Computed values

clean (111) surface of copper, surface Cu atom (bonded to 9 Cu, and to N of the adsorbate; 0.2 Å above the adsorbate-free surface's top heavy atom) beside intact adsorbed MeNH2, coverage 1.14 per nm² by r2SCAN ΔSCF on r2SCAN+rVV10 geometries (remark: its lab check passed, but had no case like this) → Cu 2p3/2 core-electron binding energy (CEBE) from EF on a scale anchored to one measured line 932.50 eV, Cu 2p3/2 core-level shift with respect to the substrate line -0.30 eV, initial-state part of BE(Cu 2p3/2) − BE(substrate Cu 2p3/2) -0.18 eV, Cu 2p3/2 core-level shift from the substrate line (final-state part only) -0.12 eV